First-principles data

We ran r2SCAN+rVV10 on Ni6AlCu (C2/m) and found that its theoretical E_gap is 0.00 eV.
When Ba2SrAg (No. 160) is calculated with r2SCAN, the theoretical E_gap is 0.00 eV.
We ran HSE06 on the (001) surface of Au2Ga5 (C2/c) (12.3 Å film) and found that its theoretical E_gap is 0.00 eV.
We ran HSE06 on the (11-20) surface plane of Ti4GaC2S (No. 187) (4.7 Å slab) and found that its theoretical E_gap is 0.00 eV.
We ran r2SCAN on Sc4Co2Cu (R-3m) and found that its theoretical E_gap is 0.00 eV.
When BeZnSnGeP4 (I-4) is calculated with r2SCAN, the theoretical E_gap is 1.23 eV.
When Nb3ReSe8 (No. 8) is calculated with PBEsol+DMFT, the theoretical E_gap is 0.00 eV.
When La4Te2SeS5 (No. 1) is calculated with HSE06, the theoretical E_gap is 0.82 eV.